Measurements on unstrained Cl6Cs2Pt (cubic I1_1, Fm-3m) find a refractive index of 1.757 (at 589 nm). At the PBEsol level, vacancy-ordered double perovskite Cl₆Cs₂Pt ((001) plane strained biaxially by -0.75%) shows a lowest optical phonon at the zone centre (negative if imaginary) of 49.11 cm⁻¹, a mean electronic relative permittivity of 3.274 and a long-wavelength refractive index (mean over directions) of 1.810.